Calculated properties

Within QSGW, In₂GaP₃ (P3m1) (biaxial ε_∥ = -2.25%, (0001) plane) is found to have a calculated electronic band gap of 1.81 eV.

NbMn₄Mg (F-43m) was studied in MS-B86bl (remark: doubtful), where its formation enthalpy equals 0.10 eV per atom.

ordered Mg₀.₆Zn₀.₄O (C2/m) was studied in vdW-DF3-opt2, where its calculated lowest direct bandgap equals 2.931 eV.

LaNiBi (F-43m) was studied in r2SCAN meta-GGA (remark: without LO-TO splitting), where its highest-frequency Γ mode without LO–TO splitting equals 139 1/cm.

LiHF (C2/m) was studied in DSH, where its calculated lowest direct bandgap equals 13.77 eV.

Within DFT-LDA, TiSTe (C2/m) (remark: without LO-TO splitting) is found to have a highest-frequency Γ mode without LO–TO splitting of 367 1/cm.

Within HSEsol, AlB2-type scandium diboride is found to have a DOS near E_F (about ±0.4 eV) of 0.226 states/eV per atom.

Ag2HgSnSe3S (Cm) was studied in GGA-PBEsol, where its mean atomic volume equals 26.4 Å³/atom.

Within GGA-PBEsol, wolframite-type scandium niobate (remark: without LO-TO splitting) is found to have a highest-frequency Γ mode without LO–TO splitting of 807 1/cm.

MgGaScSe₂Te₂ (C2) was studied in PET-MAD-S 1.6 (machine-learned potential), where its compression modulus equals 28 GPa.

PdAgO₂ (Pmna) was studied in r2SCAN meta-GGA, where its DOS near E_F (about ±0.2 eV) equals 0.498 states/eV per atom.

Cd₃PbSTe₃ (P3m1) (in the unit cell of Cd₃HgSTe₃) was studied in r2SCAN meta-GGA (remark: without LO-TO splitting), where its highest-frequency Γ mode without LO–TO splitting equals 281 1/cm.

Ra₄SrO₅ (I4/m) was studied in DD-r2SCANH, where its calculated lowest direct bandgap equals 4.351 eV.

Within GGA-PBEsol, Sr₂TaNbF₁₄ (Pm) (biaxial ε_∥ = -0.75%, (001) plane) is found to have a strain energy E_s of 0.424 meV atom⁻¹ and an average in-plane stress (tensile positive) of -0.690 GPa.

Within r2SCAN meta-GGA, CaTiCu2Ge (I-4m2) (on the lattice of CaTiIr2Ge) is found to have a c-axis resistivity–mean free path product of 79.55 10⁻¹⁶ Ω m².

Cd₂Zn₄S₅Se (R3m) was studied in vdW-DF-cx, where its electron effective mass equals 0.14 m0.

NbMoCuAl₃ (R3m) was studied in HSE06 hybrid DFT, where its DOS near E_F (about ±0.2 eV) equals 0.250 states/eV per atom.

When HfO2 (phase not stated) is measured, the band gap is 5.8 eV. rutile HfO2 (P42/mnm) was studied in GGA-PBEsol, where its calculated electronic band gap equals 3.89 eV.

Within GGA-PBEsol, Hg₂ZnSSe₂ (P3m1) is found to have a mean atomic volume of 25.4 Å³/atom.

Within HSE06 hybrid DFT, Cd4SSe2Te (P3m1) is found to have a calculated electronic band gap of 0.89 eV.

Within mBJ, InAl₂P₂As (P3m1) is found to have a direction-averaged hole mass m_h (harmonic mean) of 0.306 m0.

Ga₂Sb (P6₃/mmc) was studied in DFT-LDA, where its calculated electronic band gap equals 0.00 eV.

NaBeAs (P-6m2) was studied in GGA-PBEsol (remark: doubtful), where its low-frequency dielectric constant equals 11.9.

Zr6CN5 (R32) was studied in PET-OMat-S (machine-learned potential), where its formation enthalpy equals -1.22 eV per atom.